a-La2O3/a-HfO2 interface with a nearby oxygen vacancy, 0.4 Å deep in the a-HfO2 layer measured from interface 2, bonded to 3 Hf and 1 La
functional: TASK
remark: one site in one model; shallow levels aren't counted; a lower structure may be missing
stable charge state at the VBM of amorphous La2O3: 2 e
q at E_F = E_CBM of amorphous La2O3: -2 e

V_O + 2 F near the a-La2O3/a-SiO2 interface, z = 0.5 Å into amorphous La2O3, with z = 0 at interface 1
functional: HISS
remark: one site in one model; shallow levels aren't counted
stable charge state at the VBM of amorphous La2O3: 0.00 e
q at E_F = E_CBM of amorphous La2O3: -2 e